BaYCu10 (space group Pmmm) by r2SCAN => average volume of barium atoms by Bader partitioning 23.5 Å³, average volume of yttrium atoms by Bader partitioning 15.2 Å³, average volume of copper atoms by Bader partitioning 14.8 Å³
Ti2Rh9Sn (space group P4/mmm) by r2SCAN => average volume of titanium atoms by Bader partitioning 8.8 Å³, average volume of rhodium atoms by Bader partitioning 15.6 Å³, average volume of tin atoms by Bader partitioning 14.2 Å³
Sc5RhAu4 (space group P4/mmm) by r2SCAN => average volume of scandium atoms by Bader partitioning 10.8 Å³, average volume of rhodium atoms by Bader partitioning 24.9 Å³, average volume of gold atoms by Bader partitioning 27.3 Å³
Ba4Sn2O (space group P21/m) by r2SCAN => average volume of barium atoms by Bader partitioning 34.4 Å³, average volume of tin atoms by Bader partitioning 59.9 Å³, average volume of oxygen atoms by Bader partitioning 18.4 Å³
Ti6CuSn2 (space group P-62m) by r2SCAN => average volume of titanium atoms by Bader partitioning 13.5 Å³, average volume of copper atoms by Bader partitioning 21.7 Å³, average volume of tin atoms by Bader partitioning 29.1 Å³
Zr5AgPb3 (space group P63/mcm) by r2SCAN => average volume of zirconium atoms by Bader partitioning 17.6 Å³, average volume of silver atoms by Bader partitioning 22.5 Å³, average volume of lead atoms by Bader partitioning 30.5 Å³
NaLi2CuS2 (space group Ibam) by r2SCAN => average volume of sodium atoms by Bader partitioning 9.2 Å³, average volume of lithium atoms by Bader partitioning 3.7 Å³, average volume of copper atoms by Bader partitioning 20.2 Å³, average volume of sulfur atoms by Bader partitioning 35.3 Å³
Zr3Ni2In3 (space group P-62m) by r2SCAN => average volume of zirconium atoms by Bader partitioning 15.3 Å³, average volume of nickel atoms by Bader partitioning 18.1 Å³, average volume of indium atoms by Bader partitioning 23.5 Å³
K2BaNb2O7 (space group I4/mmm) by r2SCAN => average volume of potassium atoms by Bader partitioning 19.1 Å³, average volume of barium atoms by Bader partitioning 20.6 Å³, average volume of niobium atoms by Bader partitioning 9.0 Å³, average volume of oxygen atoms by Bader partitioning 14.3 Å³
PtAu2In4 (space group P-1) by r2SCAN => average volume of platinum atoms by Bader partitioning 23.6 Å³, average volume of gold atoms by Bader partitioning 25.3 Å³, average volume of indium atoms by Bader partitioning 20.8 Å³
Cu15Ta3Nb2S20 (space group P-42m) by r2SCAN => average volume of copper atoms by Bader partitioning 14.2 Å³, average volume of tantalum atoms by Bader partitioning 12.9 Å³, average volume of niobium atoms by Bader partitioning 12.7 Å³, average volume of sulfur atoms by Bader partitioning 27.5 Å³
Y2Pt6B (space group R-3m) by r2SCAN => average volume of yttrium atoms by Bader partitioning 12.8 Å³, average volume of platinum atoms by Bader partitioning 19.3 Å³, average volume of boron atoms by Bader partitioning 5.7 Å³